Relaxed structures from a DFT study of interstitial Cu at the coherent twin boundary on (111) in GaP (F-43m); a rotation twin

They can include metastable forms, forms that only their symmetry keeps from distorting, and reference structures, such as a clean host or a free molecule. Many lattices were held, and may come from another functional. Learned potentials proposed many of the starting structures, and made any amorphous part.

A periodic cell with the fault and a point defect at one site (1 Cu, 144 Ga and 144 P atoms, charge +1), relaxed in r2SCAN:
289
Lattice="11.5961 -6.695 0 0 13.3901 0 0 0 37.8991" pbc="T T T"
P 5.799 -3.349 2.358
P 9.665 -3.349 2.358
P 0.001 -0.001 2.358
P 3.866 -0.001 2.358
P 7.732 -0.001 2.358
P 1.933 3.346 2.358
P 5.799 3.346 2.358
P 9.664 3.346 2.358
P 0.001 6.694 2.358
P 3.866 6.694 2.358
P 7.732 6.694 2.358
P 1.933 10.041 2.358
Ga 7.732 -4.465 3.147
Ga 1.934 -1.117 3.146
Ga 5.799 -1.117 3.146
Ga 9.665 -1.117 3.147
Ga 0.001 2.231 3.147
Ga 3.866 2.231 3.146
Ga 7.732 2.23 3.147
Ga 1.934 5.578 3.147
Ga 5.799 5.578 3.147
Ga 9.664 5.578 3.147
Ga 0.001 8.926 3.147
Ga 3.866 8.926 3.147
P 7.734 -4.463 5.511
P 1.935 -1.115 5.511
P 5.801 -1.116 5.511
P 9.667 -1.115 5.511
P 0.003 2.232 5.511
P 3.868 2.232 5.511
P 7.733 2.232 5.511
P 1.935 5.58 5.511
P 5.801 5.579 5.511
P 9.666 5.58 5.511
P 0.003 8.927 5.511
P 3.868 8.927 5.511
Ga 9.666 -5.579 6.298
Ga 3.868 -2.231 6.298
Ga 7.734 -2.231 6.298
Ga 1.936 1.116 6.298
Ga 5.801 1.116 6.298
Ga 9.666 1.116 6.298
Ga 0.003 4.464 6.298
Ga 3.868 4.464 6.298
Ga 7.734 4.464 6.298
Ga 1.936 7.812 6.298
Ga 5.801 7.811 6.298
Ga 0.003 11.159 6.298
P 9.668 -5.578 8.663
P 3.87 -2.23 8.663
P 7.735 -2.23 8.663
P 1.937 1.117 8.663
P 5.802 1.118 8.663
P 9.668 1.117 8.663
P 0.004 4.465 8.663
P 3.87 4.465 8.663
P 7.735 4.465 8.663
P 1.937 7.812 8.663
P 5.802 7.813 8.663
P 0.004 11.16 8.663
Ga 5.803 -3.346 9.454
Ga 9.668 -3.346 9.454
Ga 0.004 0.002 9.454
Ga 3.87 0.002 9.453
Ga 7.735 0.002 9.454
Ga 1.937 3.349 9.454
Ga 5.802 3.349 9.454
Ga 9.668 3.349 9.454
Ga 0.004 6.697 9.454
Ga 3.87 6.697 9.453
Ga 7.735 6.697 9.453
Ga 1.937 10.044 9.453
P 5.802 -3.345 11.834
P 9.668 -3.345 11.834
P 0.004 0.002 11.834
P 3.87 0.002 11.832
P 7.735 0.002 11.834
P 9.667 3.35 11.834
P 1.937 3.35 11.834
P 5.802 3.35 11.834
P 0.004 6.697 11.834
P 3.869 6.698 11.834
P 7.735 6.697 11.833
P 1.937 10.045 11.833
Ga 9.667 -5.577 12.619
Ga 3.869 -2.229 12.618
Ga 7.735 -2.23 12.619
Ga 1.937 1.118 12.618
Ga 5.802 1.118 12.618
Ga 9.667 1.118 12.619
Ga 0.004 4.466 12.619
Ga 3.869 4.466 12.619
Ga 7.735 4.466 12.619
Ga 1.936 7.813 12.619
Ga 5.802 7.813 12.619
Ga 0.004 11.16 12.619
P 9.667 -5.576 14.988
P 3.869 -2.228 14.986
P 7.734 -2.229 14.988
P 1.936 1.118 14.986
P 5.801 1.119 14.987
P 9.668 1.119 14.988
P 0.003 4.466 14.988
P 3.869 4.466 14.988
P 7.734 4.466 14.988
P 1.936 7.813 14.987
P 5.802 7.813 14.988
P 0.003 11.161 14.988
Ga 7.734 -4.461 15.77
Ga 1.936 -1.114 15.768
Ga 5.802 -1.113 15.768
Ga 9.666 -1.113 15.77
Ga 0.004 2.234 15.767
Ga 3.868 2.234 15.768
Ga 7.734 2.234 15.767
Ga 1.936 5.581 15.77
Ga 5.801 5.582 15.77
Ga 9.667 5.582 15.77
Ga 0.004 8.929 15.77
Ga 3.868 8.93 15.766
P 7.732 -4.461 18.142
P 1.934 -1.114 18.14
P 5.801 -1.114 18.14
P 9.665 -1.113 18.143
P 0.003 2.233 18.138
P 3.868 2.234 18.14
P 7.732 2.234 18.139
P 1.934 5.581 18.142
P 5.8 5.581 18.142
P 9.665 5.582 18.143
P 0.002 8.929 18.142
P 3.867 8.931 18.138
Ga 5.799 -3.345 18.921
Ga 9.667 -3.347 18.919
Ga 0.002 0.003 18.921
Ga 3.867 0.002 18.915
Ga 7.732 0.004 18.922
Ga 1.934 3.348 18.922
Ga 5.801 3.348 18.921
Ga 9.664 3.349 18.92
Ga 0.002 6.697 18.925
Ga 3.867 6.7 18.918
Ga 7.732 6.697 18.925
Ga 1.935 10.045 18.922
P 9.67 -3.351 21.291
P 5.797 -3.347 21.297
P 0 0.003 21.297
P 3.865 0 21.291
P 7.73 0.004 21.298
P 1.931 3.347 21.298
P 5.8 3.346 21.298
P 9.658 3.345 21.293
P 0 6.696 21.298
P 3.865 6.705 21.29
P 7.731 6.696 21.298
P 1.934 10.043 21.297
Ga 3.865 -2.227 22.073
Ga 7.736 -2.234 22.054
Ga 1.937 1.113 22.074
Ga 5.791 1.112 22.074
Ga 9.664 1.116 22.083
Ga 0 4.465 22.083
Ga 3.865 4.472 22.052
Ga 7.731 4.465 22.083
Ga 11.592 4.462 22.058
Ga 1.931 7.811 22.082
Ga 5.799 7.811 22.082
Ga 9.662 7.81 22.083
P 7.791 -2.267 24.43
P 11.543 4.434 24.434
P 3.865 4.541 24.427
P 3.866 -2.232 24.46
P 1.935 1.117 24.461
P 5.79 1.113 24.462
P 9.655 1.111 24.455
P 0.007 4.459 24.455
P 7.722 4.458 24.455
P 1.928 7.82 24.454
P 5.798 7.82 24.455
P 9.669 7.804 24.455
Ga 5.9 -1.184 25.211
Ga 3.859 2.365 25.206
Ga 1.839 12.218 25.219
Ga 11.587 -4.461 25.264
Ga 9.686 -1.111 25.258
Ga 7.733 2.233 25.264
Ga 11.587 2.213 25.257
Ga 1.913 5.598 25.258
Ga 5.815 5.598 25.258
Ga 9.641 5.582 25.258
Ga 3.863 8.917 25.263
Ga 7.737 8.904 25.258
Cu 3.893 0.037 26.008
P 11.585 -4.464 27.622
P 5.795 -1.122 27.615
P 9.659 -1.12 27.619
P 3.86 2.229 27.612
P 7.733 2.231 27.622
P 11.592 2.227 27.619
P 1.929 5.575 27.619
P 5.794 5.575 27.619
P 9.659 5.575 27.619
P 3.861 8.916 27.621
P 7.727 8.923 27.619
P 1.926 12.269 27.619
Ga 9.653 -3.348 28.425
Ga 7.736 0.006 28.421
Ga 11.592 -0.004 28.424
Ga 1.913 3.346 28.42
Ga 5.807 3.346 28.42
Ga 9.665 3.347 28.425
Ga 3.861 6.684 28.424
Ga 7.726 6.69 28.424
Ga 11.581 6.701 28.422
Ga 1.932 10.023 28.422
Ga 5.789 10.024 28.421
Ga 3.858 -0.008 28.525
P 9.66 -3.351 30.795
P 7.729 -0.003 30.792
P 11.593 -0.004 30.795
P 1.927 3.345 30.792
P 5.796 3.345 30.792
P 9.66 3.344 30.795
P 3.862 6.691 30.795
P 7.727 6.691 30.795
P 11.59 6.692 30.793
P 1.929 10.036 30.793
P 5.795 10.036 30.793
P 3.862 -0.004 30.854
Ga 11.592 -4.466 31.592
Ga 5.814 -1.131 31.602
Ga 9.662 -1.12 31.591
Ga 7.728 2.228 31.591
Ga 11.591 2.226 31.591
Ga 3.862 2.251 31.601
Ga 1.929 5.578 31.591
Ga 5.795 5.578 31.591
Ga 9.658 5.574 31.591
Ga 3.862 8.921 31.592
Ga 7.729 8.921 31.591
Ga 1.91 12.259 31.602
P 11.593 -4.467 33.95
P 9.661 -1.119 33.95
P 7.728 2.229 33.949
P 1.929 5.575 33.95
P 5.795 5.575 33.95
P 9.661 5.576 33.95
P 3.863 8.922 33.95
P 5.798 -1.121 33.957
P 3.863 2.231 33.956
P 11.593 2.228 33.95
P 7.728 8.923 33.95
P 1.927 12.269 33.957
Ga 7.732 -2.237 34.746
Ga 11.594 -2.235 34.742
Ga 1.928 1.114 34.744
Ga 5.798 1.113 34.744
Ga 9.661 1.112 34.742
Ga 3.862 4.464 34.746
Ga 7.728 4.461 34.742
Ga 11.59 4.457 34.746
Ga 1.93 7.807 34.742
Ga 5.796 7.807 34.742
Ga 9.66 7.807 34.742
Ga 3.863 11.153 34.744
P 7.731 -2.236 37.106
P 11.595 -2.235 37.103
P 1.931 1.113 37.104
P 5.797 1.113 37.104
P 9.662 1.112 37.103
P 3.864 4.461 37.106
P 7.729 4.46 37.103
P 11.594 4.46 37.106
P 1.931 7.807 37.103
P 5.797 7.808 37.103
P 9.662 7.807 37.103
P 3.864 11.155 37.104
Ga 9.664 -3.352 37.895
Ga 3.864 -0.003 37.894
Ga 7.73 -0.003 37.895
Ga 1.931 3.345 37.895
Ga 5.797 3.345 37.895
Ga 9.661 3.344 37.895
Ga -0.001 6.692 37.894
Ga 3.864 6.693 37.895
Ga 7.73 6.692 37.894
Ga 11.595 6.692 37.895
Ga 1.931 10.039 37.894
Ga 5.797 10.039 37.895

A periodic cell with the fault and a point defect at one site (1 Cu, 144 Ga and 144 P atoms, charge +1), relaxed in r2SCAN:
289
Lattice="11.5961 -6.695 0 0 13.3901 0 0 0 37.8991" pbc="T T T"
P 11.593 -6.694 2.345
P 5.797 -3.347 2.345
P 9.661 -3.344 2.345
P 3.864 -0.008 2.344
P 7.731 0.001 2.346
P 11.593 0.004 2.345
P 1.923 3.355 2.344
P 5.805 3.355 2.343
P 9.663 3.351 2.345
P 3.864 6.7 2.345
P 7.73 6.699 2.346
P 1.931 10.043 2.345
Ga 7.73 -4.461 3.131
Ga 11.589 -4.463 3.126
Ga 5.802 -1.117 3.126
Ga 9.664 -1.114 3.13
Ga 3.864 2.234 3.066
Ga 7.735 2.231 3.126
Ga 11.594 2.235 3.131
Ga 1.931 5.588 3.126
Ga 5.797 5.588 3.126
Ga 9.66 5.581 3.13
Ga 3.864 8.931 3.13
Ga 1.926 12.273 3.126
P 7.729 -4.462 5.503
P 11.581 -4.454 5.5
P 5.797 -1.131 5.5
P 9.662 -1.113 5.503
P 3.864 2.233 5.477
P 7.744 2.241 5.5
P 11.594 2.233 5.504
P 1.917 5.59 5.5
P 5.81 5.589 5.5
P 9.662 5.581 5.503
P 3.864 8.928 5.503
P 1.931 12.259 5.5
Ga 7.736 -2.234 6.294
Ga 11.59 -2.227 6.295
Ga 1.888 1.092 6.262
Ga 5.841 1.092 6.263
Ga 9.668 1.114 6.295
Ga 3.864 4.515 6.263
Ga 7.734 4.468 6.295
Ga 11.588 4.461 6.294
Ga 1.931 7.821 6.294
Ga 5.797 7.82 6.294
Ga 9.655 7.809 6.294
Ga 3.864 11.155 6.295
Cu 3.869 2.234 7.866
P 9.657 -5.574 8.662
P 7.729 -2.239 8.662
P 11.581 -2.223 8.66
P 1.91 1.104 8.676
P 5.821 1.103 8.677
P 9.67 1.121 8.662
P 3.864 4.491 8.677
P 7.744 4.473 8.66
P 1.925 7.815 8.662
P 5.804 7.815 8.662
P 3.865 11.143 8.661
P 0 11.152 8.662
Ga 5.8 -3.348 9.475
Ga 9.66 -3.349 9.474
Ga 3.865 -0.048 9.504
Ga 7.782 -0.029 9.49
Ga 9.666 3.347 9.475
Ga 1.889 3.373 9.504
Ga 5.84 3.374 9.504
Ga 0 6.698 9.475
Ga 7.73 6.7 9.474
Ga 11.546 6.667 9.489
Ga 3.865 6.756 9.49
Ga 1.929 10.043 9.475
P 5.799 -3.347 11.847
P 9.664 -3.349 11.846
P 9.664 3.347 11.846
P 0.002 6.695 11.847
P 7.73 6.695 11.846
P 1.933 10.043 11.846
P 3.866 0 11.862
P 7.735 -0.002 11.853
P 1.933 3.347 11.862
P 5.799 3.348 11.861
P 3.866 6.699 11.853
P 11.594 6.693 11.853
Ga 9.659 -5.578 12.646
Ga 7.732 -2.236 12.647
Ga 11.59 -2.229 12.648
Ga 1.93 1.113 12.648
Ga 5.803 1.113 12.647
Ga 9.668 1.117 12.647
Ga 3.866 4.467 12.647
Ga 7.737 4.467 12.648
Ga 1.929 7.814 12.646
Ga 5.802 7.813 12.646
Ga 0 11.154 12.646
Ga 3.866 11.151 12.648
P 7.732 -2.234 15.004
P 1.932 1.113 15.004
P 5.8 1.114 15.004
P 9.666 1.114 15.004
P 0 4.462 15.005
P 3.867 4.463 15.004
P 7.732 4.462 15.005
P 1.934 7.809 15.004
P 5.799 7.81 15.004
P 9.664 7.809 15.003
P 0.001 11.157 15.004
P 3.867 11.156 15.005
Ga 7.732 -4.465 15.796
Ga 5.8 -1.118 15.796
Ga 9.664 -1.117 15.796
Ga -0.001 2.231 15.796
Ga 3.866 2.23 15.793
Ga 7.733 2.23 15.796
Ga 1.933 5.578 15.796
Ga 5.8 5.579 15.796
Ga 9.665 5.578 15.796
Ga 0.001 8.925 15.797
Ga 3.866 8.924 15.796
Ga 1.934 12.271 15.796
P 7.732 -4.465 18.156
P 5.8 -1.118 18.156
P 9.665 -1.118 18.156
P 0.002 2.229 18.156
P 3.866 2.229 18.154
P 7.732 2.23 18.155
P 1.934 5.577 18.156
P 5.799 5.577 18.156
P 9.665 5.577 18.156
P 0.002 8.924 18.156
P 3.867 8.924 18.156
P 1.934 12.272 18.156
Ga 9.665 -3.35 18.946
Ga 3.867 -0.002 18.946
Ga 7.732 -0.002 18.946
Ga 1.934 3.346 18.946
Ga 5.799 3.345 18.945
Ga 9.665 3.345 18.946
Ga 0.001 6.693 18.946
Ga 3.867 6.693 18.946
Ga 7.732 6.693 18.946
Ga 1.935 10.04 18.946
Ga 5.799 10.04 18.946
Ga 0.001 13.388 18.946
P 9.665 -3.35 21.308
P 3.866 -0.002 21.308
P 7.732 -0.002 21.308
P 1.934 3.345 21.308
P 5.799 3.345 21.307
P 9.664 3.345 21.308
P 0.001 6.692 21.308
P 3.867 6.693 21.308
P 7.732 6.692 21.308
P 1.934 10.04 21.308
P 5.799 10.04 21.308
P 0.001 13.387 21.308
Ga 7.732 -2.234 22.097
Ga 1.933 1.113 22.096
Ga 5.799 1.113 22.096
Ga 9.664 1.113 22.097
Ga 0.001 4.46 22.097
Ga 3.866 4.461 22.097
Ga 7.732 4.46 22.096
Ga 1.934 7.808 22.097
Ga 5.799 7.808 22.097
Ga 9.664 7.808 22.096
Ga 0.001 11.155 22.096
Ga 3.866 11.156 22.097
P 3.867 -2.233 24.46
P 7.732 -2.233 24.46
P 1.934 1.114 24.46
P 5.799 1.115 24.46
P 9.665 1.114 24.46
P 0.002 4.462 24.46
P 3.867 4.462 24.46
P 7.731 4.461 24.46
P 1.934 7.81 24.461
P 5.799 7.81 24.46
P 9.664 7.809 24.46
P 0.001 11.157 24.46
Ga 7.732 -4.465 25.247
Ga 1.933 -1.117 25.247
Ga 5.799 -1.117 25.247
Ga 9.664 -1.118 25.247
Ga 0.001 2.23 25.247
Ga 3.866 2.23 25.248
Ga 7.732 2.23 25.247
Ga 1.934 5.578 25.247
Ga 5.799 5.578 25.247
Ga 9.664 5.577 25.247
Ga 0.001 8.925 25.247
Ga 3.866 8.925 25.247
P 7.732 -4.463 27.612
P 1.934 -1.115 27.612
P 5.799 -1.116 27.612
P 9.665 -1.116 27.612
P 0.001 2.231 27.612
P 3.866 2.232 27.612
P 7.731 2.231 27.612
P 1.934 5.579 27.612
P 5.799 5.579 27.612
P 9.664 5.579 27.612
P 0.001 8.926 27.612
P 3.866 8.928 27.612
Ga 5.799 -3.347 28.403
Ga 9.664 -3.348 28.402
Ga 0 0 28.403
Ga 3.866 0 28.403
Ga 7.732 0 28.402
Ga 1.934 3.348 28.403
Ga 5.799 3.347 28.403
Ga 9.664 3.347 28.402
Ga 0.001 6.695 28.403
Ga 3.866 6.696 28.403
Ga 7.731 6.695 28.402
Ga 1.933 10.043 28.402
P 5.799 -3.346 30.782
P 9.664 -3.347 30.782
P 0 0.001 30.782
P 3.866 0.002 30.782
P 7.732 0.001 30.782
P 1.933 3.349 30.783
P 5.799 3.349 30.783
P 9.664 3.348 30.781
P 0.001 6.697 30.782
P 3.866 6.697 30.782
P 7.731 6.696 30.781
P 1.933 10.045 30.782
Ga 7.731 -4.462 31.567
Ga 1.933 -1.114 31.568
Ga 5.799 -1.114 31.567
Ga 9.664 -1.115 31.567
Ga 0.001 2.233 31.568
Ga 3.866 2.233 31.568
Ga 7.731 2.233 31.568
Ga 1.933 5.581 31.568
Ga 5.798 5.581 31.567
Ga 9.663 5.58 31.567
Ga 0.001 8.929 31.568
Ga 3.866 8.929 31.568
P 7.73 -4.461 33.936
P 1.932 -1.114 33.936
P 5.798 -1.114 33.936
P 9.663 -1.113 33.936
P -0.001 2.234 33.936
P 3.865 2.234 33.936
P 7.73 2.234 33.936
P 1.932 5.582 33.936
P 5.798 5.582 33.936
P 9.663 5.582 33.935
P -0.001 8.929 33.936
P 3.865 8.929 33.936
Ga 9.663 -5.577 34.718
Ga 3.865 -2.229 34.717
Ga 7.731 -2.229 34.718
Ga 1.932 1.118 34.717
Ga 5.798 1.117 34.717
Ga 9.662 1.118 34.718
Ga -0.001 4.466 34.717
Ga 3.864 4.466 34.717
Ga 7.731 4.466 34.717
Ga 1.932 7.814 34.718
Ga 5.798 7.813 34.718
Ga -0.001 11.16 34.718
P 9.662 -5.576 37.09
P 3.864 -2.231 37.089
P 7.73 -2.229 37.09
P 11.594 -2.228 37.089
P 1.931 1.118 37.089
P 5.797 1.118 37.089
P 9.662 1.119 37.09
P 3.864 4.467 37.089
P 7.731 4.467 37.089
P 11.595 4.466 37.09
P 1.931 7.813 37.09
P 5.797 7.813 37.089
Ga 11.594 -6.693 37.871
Ga 5.798 -3.345 37.871
Ga 9.662 -3.345 37.872
Ga 3.864 0 37.866
Ga 7.73 0.002 37.871
Ga 11.594 0.004 37.871
Ga 1.93 3.351 37.866
Ga 5.798 3.351 37.865
Ga 9.663 3.35 37.872
Ga 3.864 6.699 37.871
Ga 7.73 6.699 37.872
Ga 1.931 10.045 37.871

A periodic cell with the fault and a point defect at one site (1 Cu, 144 Ga and 144 P atoms, charge +1), relaxed in r2SCAN:
289
Lattice="11.5961 -6.695 0 0 13.3901 0 0 0 37.8991" pbc="T T T"
P 5.801 -3.344 2.348
P 9.667 -3.344 2.347
P 3.868 0.004 2.349
P 7.734 0.004 2.35
P 1.935 3.351 2.349
P 5.801 3.351 2.349
P 9.666 3.351 2.348
P 0.003 6.698 2.348
P 3.868 6.699 2.35
P 7.734 6.698 2.348
P 1.936 10.047 2.348
P 0.003 0.003 2.35
Ga 7.734 -4.46 3.126
Ga 1.936 -1.112 3.131
Ga 5.801 -1.112 3.131
Ga 9.667 -1.113 3.131
Ga 0.003 2.236 3.131
Ga 3.868 2.235 3.13
Ga 7.734 2.235 3.131
Ga 1.935 5.583 3.131
Ga 5.801 5.583 3.131
Ga 9.665 5.582 3.131
Ga 0.003 8.931 3.127
Ga 3.868 8.931 3.131
P 7.733 -4.46 5.497
P 1.935 -1.112 5.504
P 5.8 -1.113 5.503
P 9.667 -1.113 5.503
P 0.002 2.235 5.504
P 3.868 2.236 5.504
P 7.733 2.236 5.503
P 1.934 5.583 5.503
P 5.801 5.583 5.503
P 9.664 5.582 5.504
P 0.002 8.931 5.497
P 3.868 8.932 5.503
Ga 9.663 -5.575 6.281
Ga 3.867 -2.226 6.287
Ga 7.734 -2.23 6.279
Ga 1.935 1.119 6.281
Ga 5.801 1.119 6.281
Ga 9.668 1.12 6.28
Ga 0.003 4.466 6.287
Ga 3.867 4.468 6.281
Ga 7.732 4.466 6.287
Ga 1.934 7.817 6.28
Ga 5.802 7.816 6.28
Ga 0.001 11.16 6.281
P 9.659 -5.576 8.653
P 3.866 -2.227 8.662
P 7.733 -2.235 8.651
P 1.933 1.118 8.656
P 5.8 1.117 8.656
P 9.671 1.12 8.651
P 0.002 4.465 8.662
P 3.866 4.468 8.656
P 7.729 4.465 8.663
P 11.595 4.461 8.653
P 1.929 7.818 8.651
P 5.804 7.818 8.651
Ga 5.8 -3.342 9.447
Ga 9.665 -3.347 9.447
Ga 3.866 0.006 9.44
Ga 7.74 -0.002 9.417
Ga 1.937 3.348 9.44
Ga 5.794 3.347 9.44
Ga 9.663 3.349 9.448
Ga 0.003 6.697 9.447
Ga 3.867 6.707 9.418
Ga 7.73 6.697 9.448
Ga 11.591 6.694 9.423
Ga 1.932 10.047 9.447
P 9.669 -3.354 11.831
P 5.799 -3.338 11.831
P 3.867 0.001 11.837
P 7.794 -0.035 11.805
P 5.793 3.346 11.838
P 9.656 3.345 11.831
P 1.933 3.35 11.837
P 0.008 6.692 11.831
P 7.724 6.692 11.831
P 11.546 6.667 11.811
P 3.866 6.769 11.805
P 1.929 10.052 11.831
Ga 7.737 -2.254 12.637
Ga 11.586 -2.228 12.641
Ga 5.905 1.048 12.587
Ga 1.841 1.064 12.599
Ga 9.687 1.123 12.637
Ga 11.589 4.446 12.636
Ga 7.735 4.467 12.641
Ga 3.859 4.591 12.587
Ga 1.916 7.829 12.637
Ga 5.815 7.83 12.637
Ga 9.643 7.815 12.636
Ga 3.863 11.149 12.641
Cu 3.905 2.255 13.401
P 7.726 -2.234 14.997
P 11.585 -2.23 14.999
P 1.927 1.112 14.999
P 5.795 1.112 14.992
P 9.66 1.114 14.997
P 3.861 4.462 14.992
P 7.734 4.465 14.999
P 11.593 4.461 14.997
P 1.929 7.808 14.997
P 5.795 7.808 14.997
P 9.66 7.809 14.997
P 3.861 11.148 14.999
Ga 11.581 -4.455 15.795
Ga 5.788 -1.133 15.793
Ga 9.653 -1.115 15.797
Ga 7.736 2.24 15.793
Ga 11.593 2.23 15.796
Ga 1.913 5.578 15.793
Ga 5.808 5.579 15.793
Ga 9.666 5.58 15.798
Ga 3.861 8.917 15.797
Ga 7.727 8.924 15.796
Ga 1.933 12.257 15.795
Ga 3.857 2.226 15.905
P 11.59 -4.469 18.155
P 5.796 -1.121 18.154
P 9.659 -1.119 18.156
P 3.863 2.228 18.221
P 7.729 2.226 18.153
P 11.593 2.228 18.156
P 1.929 5.577 18.154
P 5.793 5.578 18.153
P 9.66 5.576 18.157
P 3.861 8.922 18.156
P 7.727 8.923 18.156
P 1.927 12.27 18.155
Ga 9.657 -3.351 18.951
Ga 3.862 -0.028 18.964
Ga 7.728 -0.005 18.952
Ga 11.59 -0.003 18.95
Ga 9.662 3.344 18.95
Ga 1.908 3.355 18.964
Ga 5.816 3.356 18.964
Ga 3.861 6.692 18.952
Ga 7.728 6.692 18.95
Ga 11.591 6.69 18.953
Ga 1.928 10.036 18.951
Ga 5.794 10.036 18.951
P 9.66 -3.351 21.311
P 3.863 -0.007 21.32
P 7.728 -0.004 21.311
P 11.593 -0.004 21.311
P 1.927 3.345 21.32
P 5.798 3.345 21.319
P 9.661 3.344 21.31
P 3.862 6.691 21.311
P 7.728 6.691 21.31
P 11.593 6.691 21.312
P 1.93 10.038 21.311
P 5.795 10.038 21.311
Ga 7.727 -2.236 22.104
Ga 11.589 -2.234 22.108
Ga 1.928 1.111 22.106
Ga 5.797 1.111 22.106
Ga 9.661 1.112 22.104
Ga 3.863 4.462 22.106
Ga 7.732 4.462 22.108
Ga 11.593 4.459 22.104
Ga 1.929 7.807 22.104
Ga 5.795 7.807 22.104
Ga 9.66 7.808 22.104
Ga 3.862 11.15 22.108
P 7.728 -2.235 24.465
P 11.593 -2.234 24.468
P 1.93 1.112 24.467
P 5.797 1.112 24.466
P 9.662 1.113 24.465
P 3.864 4.46 24.466
P 7.73 4.461 24.468
P 11.594 4.46 24.465
P 1.931 7.807 24.465
P 5.796 7.807 24.465
P 9.662 7.808 24.465
P 3.864 11.153 24.468
Ga 11.594 -4.466 25.256
Ga 5.796 -1.119 25.256
Ga 9.66 -1.118 25.257
Ga 3.864 2.228 25.256
Ga 7.73 2.228 25.256
Ga 11.594 2.228 25.255
Ga 1.931 5.576 25.256
Ga 5.797 5.576 25.256
Ga 9.663 5.577 25.257
Ga 3.863 8.922 25.257
Ga 7.729 8.923 25.255
Ga 1.931 12.27 25.256
P 5.798 -1.119 27.617
P 9.662 -1.118 27.618
P -0.001 2.229 27.617
P 3.865 2.229 27.617
P 7.73 2.229 27.617
P 1.932 5.577 27.617
P 5.798 5.577 27.617
P 9.664 5.577 27.618
P -0.001 8.924 27.617
P 3.865 8.924 27.618
P 7.73 8.924 27.617
P 1.932 12.272 27.617
Ga 9.663 -3.35 28.411
Ga 3.865 -0.002 28.411
Ga 7.73 -0.002 28.411
Ga 1.932 3.345 28.411
Ga 5.798 3.345 28.412
Ga 9.663 3.345 28.411
Ga -0.001 6.693 28.412
Ga 3.865 6.692 28.411
Ga 7.73 6.693 28.411
Ga 1.932 10.04 28.411
Ga 5.797 10.04 28.412
Ga 0 13.388 28.412
P 5.799 -3.348 30.788
P 9.664 -3.348 30.787
P 0.001 0 30.788
P 3.866 -0.001 30.787
P 7.731 0 30.787
P 1.934 3.347 30.787
P 5.799 3.347 30.788
P 9.665 3.347 30.787
P 0.001 6.695 30.788
P 3.866 6.694 30.787
P 7.732 6.695 30.787
P 1.934 10.042 30.787
Ga 7.732 -4.464 31.576
Ga 1.934 -1.116 31.576
Ga 5.799 -1.116 31.576
Ga 9.664 -1.116 31.576
Ga 0.001 2.232 31.576
Ga 3.866 2.231 31.576
Ga 7.732 2.231 31.576
Ga 1.934 5.579 31.576
Ga 5.799 5.579 31.576
Ga 9.665 5.579 31.576
Ga 0.001 8.927 31.576
Ga 3.866 8.926 31.576
P 7.733 -4.462 33.941
P 1.935 -1.114 33.941
P 5.8 -1.115 33.941
P 9.666 -1.115 33.941
P 0.002 2.233 33.941
P 3.867 2.233 33.941
P 7.733 2.233 33.941
P 1.935 5.58 33.941
P 5.8 5.58 33.941
P 9.666 5.58 33.941
P 0.002 8.928 33.941
P 3.868 8.928 33.941
Ga 9.666 -5.578 34.726
Ga 3.867 -2.23 34.725
Ga 7.733 -2.23 34.726
Ga 1.935 1.117 34.726
Ga 5.8 1.117 34.726
Ga 9.665 1.117 34.726
Ga 0.002 4.464 34.725
Ga 3.867 4.465 34.726
Ga 7.733 4.465 34.725
Ga 1.935 7.812 34.726
Ga 5.8 7.812 34.726
Ga 0.002 11.16 34.726
P 9.667 -5.577 37.094
P 3.868 -2.229 37.093
P 7.734 -2.229 37.094
P 1.935 1.119 37.095
P 5.801 1.119 37.094
P 9.666 1.119 37.094
P 0.003 4.466 37.093
P 3.868 4.466 37.094
P 7.733 4.466 37.093
P 1.936 7.814 37.094
P 5.801 7.814 37.094
P 0.003 11.161 37.094
Ga 5.801 -3.344 37.877
Ga 9.667 -3.344 37.877
Ga 0.003 0.003 37.879
Ga 3.868 0.003 37.878
Ga 7.734 0.003 37.878
Ga 1.936 3.351 37.878
Ga 5.801 3.351 37.878
Ga 9.666 3.351 37.877
Ga 0.003 6.698 37.877
Ga 3.868 6.698 37.878
Ga 7.734 6.698 37.877
Ga 1.936 10.046 37.877
